1. KLiZnO₂ in C2/m: strained cells' levels (r²SCAN, without spin-orbit coupling) deformation potential constant E1 for electrons 3.6 eV